First-principles data

InAl<sub>3</sub>P<sub>3</sub>Sb (Pmm2), (001) in-plane biaxial strain of +1.5% | GGA-PBEsol | lowest optical phonon at the zone centre (negative if imaginary) 62.25 cm⁻¹
K2N2Cl (C2/m) | GGA-PBEsol | volume 23.0 Å³ per atom
In<sub>5</sub>N<sub>4</sub> (R-3m) | SevenNet-l3i5 (machine-learned potential) (remark: doubtful: it includes the strain energy of another functional's geometry) | formation energy 0.30 eV per atom
Ca3GaO (Pm-3m), +0.8% biaxial strain in the (001) plane | DFT-LDA (remark: doubtful: the k-mesh, or the interpolation on it, may be too coarse) | volume 20.5 Å³ per atom
Br₂Ca₃IP (P4/mmm, #123), same cell size and shape as Ca₃AsIBr₂ | B1WC | calculated smallest direct gap 2.320 eV
ZrRu<sub>2</sub>In (Fm-3m) | GGA-PBEsol | bulk modulus 196 GPa
TaNbMo (Imma) | SevenNet-0 (machine-learned potential) | bulk modulus 198 GPa [lab value: TaNbMo (bcc, Im-3m): bulk modulus 174 GPa (polycrystal, as laser-clad deposit, some gas porosity)]
Al<sub>2</sub>O<sub>3</sub> (R3m), (0001) in-plane biaxial strain of +3% | r²SCAN | strain normal to the (0001) plane -1.548 %